Compound  Case  Functional  Remark  Result
freestanding ZrO2 membrane with (001) faces and 6 cation layers, derived from the monoclinic P21/c polymorph  with 3 H2O taken up on each face per 27 Å² cell  r2SCAN+rVV10  not checked against measurements  mean bond length in cation layer 1 (counted from the surface, mean of both faces) 2.155 Å; mean bond length in cation layer 2 (counted from the surface, mean of both faces) 2.145 Å; mean bond length in cation layer 3 (counted from the surface, mean of both faces) 2.144 Å
4-cation-layer brookite TiO2(210) slab in vacuum  indexed on a 9.2 × 5.4 × 5.1 Å cell, with 4 HF taken up on each face per 73 Å² cell  r2SCAN+rVV10  not checked against measurements  mean bond length in cation layer 1 (counted from the surface, mean of both faces) 1.929 Å; mean bond length in cation layer 2 (counted from the surface, mean of both faces) 1.943 Å